Computed values

Co2Mg3Ge (#227) was studied in DFT-r2SCAN, where its formation enthalpy equals -0.10 eV per atom. Within r2SCAN+rVV10, SnPbGe2Te4 (#160) is found to have a formation enthalpy of -0.19 eV per atom. Au9Ag4 (#225) was studied in DFT-r2SCAN, where its formation enthalpy equals -0.04 eV per atom. Within DFT-HSE06, TeO2 (#206) is found to have a formation enthalpy of -0.86 eV per atom. Measurements on TeO2 (P41212) find a formation enthalpy of -77.1 kcal/mol (298 K). K2Ge2O5 (#14) was studied in DFT-HSE06, where its formation enthalpy equals -1.80 eV per atom. Within revTPSS, V8Si8As7Te (#99) is found to have a formation enthalpy of -0.53 eV per atom. AlY2N3 (#62) was studied in DFT-r2SCAN, where its formation enthalpy equals -1.65 eV per atom. Within DFT-r2SCAN, AlNi6Fe (#123) is found to have a formation enthalpy of -0.28 eV per atom. NiSeS (#31) was studied in r2SCAN+rVV10, where its formation enthalpy equals -0.37 eV per atom. BiBa4LiTe3 (#62) was studied in r2SCAN+rVV10, where its formation enthalpy equals -1.72 eV per atom. Mo3Ti3Te2Se5S5 (#8) was studied in DFT-r2SCAN, where its formation enthalpy equals -1.03 eV per atom. Within r2SCAN+rVV10, Sc2PbSe4 (#62) is found to have a formation enthalpy of -1.60 eV per atom. FeMnSi (#62) was studied in DFT-r2SCAN, where its formation enthalpy equals -0.35 eV per atom. Ru4W2Ta3KAs2 (#123) was studied in r2SCAN+rVV10, where its formation enthalpy equals -0.17 eV per atom. Within r2SCAN+rVV10, AlZrTe (P4/nmm) is found to have a formation enthalpy of -0.70 eV per atom. InCuO3 (#63) (ISPIN = 1) was studied in DFT-r2SCAN, where its formation enthalpy equals -1.19 eV per atom. Within DFT-r2SCAN, V6Sc4C9 (#10) is found to have a formation enthalpy of -0.56 eV per atom. In2HgGe2Si3As4 (#9) was studied in DFT-r2SCAN, where its formation enthalpy equals -0.08 eV per atom. CuLuI4 (#147) was studied in DFT-HSE06, where its formation enthalpy equals -1.16 eV per atom. ordered ScTe0.5S0.5 (#160) was studied in r2SCAN+rVV10, where its formation enthalpy equals -1.75 eV per atom. Within DFT-PBEsol, Al7Ti3 (#12) is found to have a formation enthalpy of -0.40 eV per atom. Ba2Ge2Te (#122) was studied in r2SCAN+rVV10, where its formation enthalpy equals -1.04 eV per atom. TiAl2 (Immm) was studied in DFT-r2SCAN, where its formation enthalpy equals -0.20 eV per atom. Within DFT-HSE06, Eu2Hf2O7 (Fd-3m) is found to have a formation enthalpy of -3.38 eV per atom.